Computed values

| compound | method | remark | defect segregation energy with respect to bulk TaN (negative = bound) [eV] |
|---|---|---|---|
| diffusion of the pair of substitutional Si and a vacancy on Ta sites along the (11-22) twin boundary in WC-type TaN | r2SCAN | not checked against measurements; not relaxed in its magnetic state | -3.57 |